{"formula": "single Sn interstitial in a-C:H with 36% H content", "case": "total cell charge 0, mean over cells of the lowest-energy site", "xc": "DFT (r2SCAN)", "remark": "this method missed its lab check; the glass is a bond-switching model", "shortest Sn–X distance (X = any atom) [Å]": 2.19}